When the reaction MeSO3H → O3SMe* + H* (by O-H scission; MeSO3H = methanesulfonic acid) on bare W(110) slab (lateral cell area 1.13 nm², under 10 Pa of gas) is calculated with transition-state theory on rev-vdW-DF2//r2SCAN+rVV10 (remark: this method missed its lab check on sticking probabilities; a lower, reacted state exists; an upper limit; no saddle was found), the log10 of the net rate per site in s⁻¹, ignoring competing reactions (150 °C) is 4.4, the log10 of the net rate per site in s⁻¹, ignoring competing reactions (250 °C) is 4.4, the log10 of the net rate per site in s⁻¹, ignoring competing reactions (350 °C) is 4.3 and the log10 of the net rate per site in s⁻¹, ignoring competing reactions (450 °C) is 4.3.

We ran a collision-limit estimate on ωB97M(2)//PBE0-D3(BJ) with Lindemann falloff on the gas-phase reaction Ru(hfac)2(CO)2 → Ru(hfac)2(CO) + CO (hfac: hexafluoroacetylacetonate) (remark: not checked against measurements) and found that its log10 of an upper bound on the rate constant in s⁻¹ (300 °C, in 100 Pa of N2) is 1.6.